{"compound": "gas-phase ion-pair formation e⁻ + GeMe(OMe) → GeMe⁺ + OCH3⁻ + e⁻", "method": "PBE0-D3(BJ)//ωB97X-D3(BJ)", "remark": "not checked against measurements", "thermochemical threshold energy at 0 K [eV]": 9.32}
{"compound": "Cl⁻ production by DEA to gas-phase CHClI2 with CHI2 as the neutral fragment", "method": "CCSD(T)//ωB97X-D3(BJ)", "remark": "not checked against measurements", "thermochemical threshold energy at 0 K [eV]": -0.46}
{"compound": "the gas-phase ion-pair formation e⁻ + Hf(CH2SiMe3)Cl3 → HfCl3⁻ + CH2SiMe3⁺ (rearranged) + e⁻", "method": "B2GP-PLYP-D3(BJ)//ωB97X-D3(BJ)", "remark": "not checked against measurements", "thermochemical threshold energy at 0 K [eV]": 8.75}
{"compound": "the gas-phase dissociative electron attachment e⁻ + HfCl3(NHMe) → HfCl2(NHMe) + Cl⁻", "method": "ωB97M-V//ωB97X-D3(BJ)", "remark": "not checked against measurements", "thermochemical threshold energy at 0 K [eV]": 1.73}
{"compound": "gas-phase electron-impact dissociative ionization e + ScCl3(PH3) → ScCl3⁺ + PH3 + 2e", "method": "CCSD(T)//ωB97X-D3(BJ)", "remark": "not checked against measurements", "thermochemical threshold energy at 0 K [eV]": 12.03}
{"compound": "process Si(O)HBr(g) + e⁻ → Si(O)H⁺(g, rearranged) + Br(g) + 2e⁻", "method": "r2SCAN-D4//ωB97X-D3(BJ)", "remark": "not checked against measurements", "thermochemical threshold energy at 0 K [eV]": 10.36}
{"compound": "H⁻ production by DEA to gas-phase TaH2 with TaH as the neutral fragment", "method": "CCSD(T)//ωB97X-D3(BJ)", "remark": "not checked against measurements; a ground state's spin is unsure", "thermochemical threshold energy at 0 K [eV]": 1.97}
{"compound": "gas-phase ion-pair formation e⁻ + ZnEtPh → ZnEt⁺ + Ph⁻ + e⁻", "method": "PBE0-D3(BJ)//ωB97X-D3(BJ)", "remark": "not checked against measurements", "thermochemical threshold energy at 0 K [eV]": 9.40}
{"compound": "gas-phase dissociative ionization e⁻ + ZnMe(vinyl) → Zn(vinyl) + CH3⁺ + 2 e⁻", "method": "B2GP-PLYP-D3(BJ)//ωB97X-D3(BJ)", "remark": "not checked against measurements", "thermochemical threshold energy at 0 K [eV]": 12.90}
{"compound": "SnBrI2⁺ + I + 2e⁻ channel in electron ionization of gaseous SnBrI3", "method": "r2SCAN-D4//ωB97X-D3(BJ)", "remark": "not checked against measurements", "thermochemical threshold energy at 0 K [eV]": 10.13}
{"compound": "gas-phase dissociative ionization e⁻ + BH(NMe2) → BH + NMe2⁺ + 2 e⁻", "method": "B2GP-PLYP-D3(BJ)//ωB97X-D3(BJ)", "remark": "not checked against measurements; a ground state's spin is unsure; the ion is taken intact, though it has a lower isomer", "thermochemical threshold energy at 0 K [eV]": 13.56}
{"compound": "gas-phase dissociative ionization e⁻ + MoCl2(OMe) → MoCl2 + OCH3⁺ (rearranged) + 2 e⁻", "method": "ωB97M-V//ωB97X-D3(BJ)", "remark": "not checked against measurements", "thermochemical threshold energy at 0 K [eV]": 10.96}
{"compound": "Cl⁻ production by DEA to gas-phase WCl2 with WCl as the neutral fragment", "method": "r2SCAN-D4//ωB97X-D3(BJ)", "remark": "not checked against measurements; a ground state's spin is unsure", "thermochemical threshold energy at 0 K [eV]": 0.98}
{"compound": "gas-phase dissociative electron attachment e⁻ + InH(OtBu) → In(OtBu) + H⁻", "method": "PBE0-D3(BJ)//ωB97X-D3(BJ)", "remark": "not checked against measurements", "thermochemical threshold energy at 0 K [eV]": 0.31}
{"compound": "gas-phase dissociative ionization e⁻ + Rh(acac)(C2H4)2 → Rh(C2H4)2⁺ + acac + 2 e⁻", "system": "acac: acetylacetonato", "method": "PBE0-D3(BJ)//ωB97X-D3(BJ)", "remark": "not checked against measurements; a ground state's spin is unsure", "thermochemical threshold energy at 0 K [eV]": 10.50}
{"compound": "SbFCl⁺ + F + 2e⁻ channel in electron ionization of gaseous SbF2Cl", "method": "PBE0-D3(BJ)//ωB97X-D3(BJ)", "remark": "not checked against measurements", "thermochemical threshold energy at 0 K [eV]": 13.14}
{"compound": "Sn⁺ production in the gas phase through e⁻ + SnI → Sn⁺ + I + 2e⁻", "method": "B2GP-PLYP-D3(BJ)//ωB97X-D3(BJ)", "remark": "not checked against measurements", "thermochemical threshold energy at 0 K [eV]": 9.89}
{"compound": "gas-phase dissociative ionization e⁻ + AlMe(OMe)2 → AlMe(OMe) + OCH3⁺ (rearranged) + 2 e⁻", "method": "PBE0-D3(BJ)//ωB97X-D3(BJ)", "remark": "not checked against measurements", "thermochemical threshold energy at 0 K [eV]": 11.99}
{"compound": "dissociative electron ionisation of an isolated CrBr4 molecule giving neutral CrBr3, Br⁺ and 2 outgoing electrons", "method": "B2GP-PLYP-D3(BJ)//ωB97X-D3(BJ)", "remark": "not checked against measurements; spin-contaminated", "thermochemical threshold energy at 0 K [eV]": 14.02}
{"compound": "the gas-phase dissociative ionization e⁻ + SiMe3(iBu) → SiMe2(iBu) + CH3⁺ + 2 e⁻", "method": "ωB97M-V//ωB97X-D3(BJ)", "remark": "not checked against measurements", "thermochemical threshold energy at 0 K [eV]": 13.73}
{"compound": "GeF(OH)2⁺ + F + 2e⁻ channel in electron ionization of gaseous GeF2(OH)2", "method": "r2SCAN-D4//ωB97X-D3(BJ)", "remark": "not checked against measurements", "thermochemical threshold energy at 0 K [eV]": 13.80}
{"compound": "gas-phase dissociative ionization e⁻ + In(allyl)Me2 → InMe2⁺ + allyl + 2 e⁻", "method": "PBE0-D3(BJ)//ωB97X-D3(BJ)", "remark": "not checked against measurements", "thermochemical threshold energy at 0 K [eV]": 7.76}
{"compound": "the gas-phase dissociative ionization e⁻ + Rh(CO)(N2) → Rh(CO)⁺ + N2 + 2 e⁻", "method": "r2SCAN-D4//ωB97X-D3(BJ)", "remark": "not checked against measurements", "thermochemical threshold energy at 0 K [eV]": 8.95}
{"compound": "the gas-phase dissociative electron attachment e⁻ + SiHBrI2 → SiBrI2⁻ + H", "method": "ωB97M-V//ωB97X-D3(BJ)", "remark": "not checked against measurements", "thermochemical threshold energy at 0 K [eV]": 0.31}
{"compound": "Br⁻ formation from gaseous MoOBr3 by electron-induced ion-pair dissociation, leaving MoOBr2⁺", "method": "B2GP-PLYP-D3(BJ)//ωB97X-D3(BJ)", "remark": "not checked against measurements", "thermochemical threshold energy at 0 K [eV]": 8.46}
{"compound": "the gas-phase dissociative ionization e⁻ + ZnHBr → ZnBr⁺ + H + 2 e⁻", "method": "PBE0-D3(BJ)//ωB97X-D3(BJ)", "remark": "not checked against measurements", "thermochemical threshold energy at 0 K [eV]": 11.91}
{"compound": "gas-phase ion-pair formation e⁻ + GeH2(NMe2) → GeH(NMe2)⁺ + H⁻ + e⁻", "method": "B2GP-PLYP-D3(BJ)//ωB97X-D3(BJ)", "remark": "not checked against measurements", "thermochemical threshold energy at 0 K [eV]": 9.34}
{"compound": "gas-phase ion-pair formation e⁻ + SiH(OEt)2 → SiH(OEt)⁻ + OEt⁺ (rearranged) + e⁻", "method": "CCSD(T)//ωB97X-D3(BJ)", "remark": "not checked against measurements", "thermochemical threshold energy at 0 K [eV]": 9.29}
{"compound": "the gas-phase dissociative ionization e⁻ + ZrF3(NH2) → ZrF2(NH2) + F⁺ + 2 e⁻", "method": "PBE0-D3(BJ)//ωB97X-D3(BJ)", "remark": "not checked against measurements", "thermochemical threshold energy at 0 K [eV]": 23.95}
{"compound": "gas-phase dissociative ionization e⁻ + AsH2(OEt) → AsH2⁺ + OEt + 2 e⁻", "method": "ωB97M-V//ωB97X-D3(BJ)", "remark": "not checked against measurements; a structure keeps a stray imaginary mode", "thermochemical threshold energy at 0 K [eV]": 12.07}
{"compound": "gas-phase dissociative electron attachment e⁻ + MoCl(OEt) → MoCl + OEt⁻", "method": "ωB97M-V//ωB97X-D3(BJ)", "remark": "not checked against measurements", "thermochemical threshold energy at 0 K [eV]": 1.96}
{"compound": "electron-impact ion-pair formation from gas-phase BCl2(OSiH3) yielding BCl2⁺ and SiH3O⁻", "method": "CCSD(T)//ωB97X-D3(BJ)", "remark": "not checked against measurements", "thermochemical threshold energy at 0 K [eV]": 10.53}